Calculated properties

| Formula | Space group | Method | ρ [g cm⁻³] | Energy above the lowest-energy combination of other phases [meV per atom] | Cohesion energy [eV/atom] | observed |
|---|---|---|---|---|---|---|
| monoclinic CuYSe2 | P2_1/c | r²SCAN | 6.09 | 15 | 4.69 | CuYSe2 (trigonal, P-3): density 5.57 g/cm³ (X-ray) |